{"compound": "Cu₄AgIn", "space_group": "No. 12", "system": "on the lattice of Au4AgIn", "method": "HSE06", "computed VBM–CBM gap [eV]": 0.0}
{"compound": "Ba₂Cd₂Au₄LiZn", "space_group": "No. 21", "method": "r2SCAN", "computed VBM–CBM gap [eV]": 0.0}
{"compound": "Zn₄InGaO₇", "space_group": "No. 194", "system": "-1.2% biaxial strain in the (0001) plane", "method": "PBEsol", "computed direct band gap [eV]": 0.974}
{"compound": "HfTi₃CN₃", "space_group": "No. 221", "method": "r2SCAN", "bulk modulus B0 [GPa]": 285}
{"compound": "BaPdCuGa", "space_group": "No. 160", "method": "LDA", "E_f [eV/atom]": -0.5}
{"compound": "LiScRhP", "space_group": "No. 216", "method": "RPA@r2SCAN", "E_f [eV/atom]": -0.9}
{"compound": "Cs2PtS2", "space_group": "Immm", "method": "HSE12s+SOC", "computed VBM–CBM gap [eV]": 2.4}
{"compound": "RhPt₂Sn", "space_group": "No. 123", "system": "-1.2% uniaxial strain along [110]", "method": "HSE06", "density of states within about 0.2 eV of the Fermi energy [states/eV per atom]": 0.496, "avg. Fermi velocity vF [10⁵ m/s]": 3.557, "elastic strain energy [meV per atom]": 1.938, "uniaxial tensile stress (negative in compression) [GPa]": -3.628}